Calculated properties

Q: What does HSE06-D3(BJ)//r2SCAN+rVV10 with a ωB97M-V cluster correction give for the etch step (*O)SiF3 + CF4(g) → *OCF3 + SiF4(g) (CF4 breaking the last Si-O back bond; once the site has reacted with 2 HF) on a-SiO2 surface with OH coverage of 4.1 nm⁻² (Si center with bond distances of 1.56, 1.57 and 1.57 Å to F and 1.60 Å to O before reaction, 1.60 Å bond cleaved, 1.45 nm² simulation cell) (remark: not checked against measurements; a better way to the gas may need less; one patch of a glass that a learned potential made; one site of one small amorphous model; the surface is metastable, as it has a lower form)?
A: The desorption energy of the gas-phase product is 0.27 eV.

Task: estimate the optB88-vdW//r2SCAN+rVV10 result for MoO2Br2 adsorbed on a full inhibitor layer of acetic acid (bound by AcOH + OH* → C2H3O2* + H2O; 5.4 per nm²) on amorphous Al2O3 with 7.2 OH per nm² (1.11 nm² cell) (remark: not checked against measurements; one patch of a glass that a learned potential made; the reference layer relaxed to a lower form; the slab has a lower form).
Answer: adsorption energy of the intact molecule, negative when bound -0.90 eV

Task: estimate the optB88-vdW//r2SCAN+rVV10 result for an inhibitor layer of butanoic acid (bound by nPrCOOH → C4H7O* + O* + ½ H2) on bare (110) face of molybdenum (supercell area of 1.54 nm²) (remark: r2SCAN+rVV10 missed its lab check on layers' densities and losses; the first product reacted further).
Answer: reaction energy per added molecule from 3.9 to 4.6 per nm² -2.03 eV

Task: estimate the transition-state theory on rev-vdW-DF2//r2SCAN+rVV10 result for the reaction [C2F3O2]* + MoO2Cl2 → Cl* + [C2F3O2]MoO2Cl at a full inhibitor layer of CF3COOH (bound by CF3COOH + NH2* → C2O2F3* + NH3; 3.4 per nm²), less one molecule per cell, on amorphous Si3N4 with 4.3 NH2 and 4.3 NH per 100 Å² of surface (1.16 nm² surface unit cell, gas-phase pressure of 10 Pa) (remark: not checked against measurements; its edge-sharing tetrahedra may be unusually reactive; one patch of a glass that a learned potential made; the slab has a lower form; with estimated vibrations).
Answer: log10 of the net rate per site in s⁻¹ at 250 °C, ignoring competing reactions -12.1, log10 of the net rate per site in s⁻¹ at 400 °C, ignoring competing reactions -9.6 and log10 of the net rate per site in s⁻¹ at 550 °C, ignoring competing reactions -8.0